Computed values

Sc8InS4 (I4/m, #87) | HSE06 | density of states within about 0.4 eV of the Fermi energy: 0.433 states/eV per atom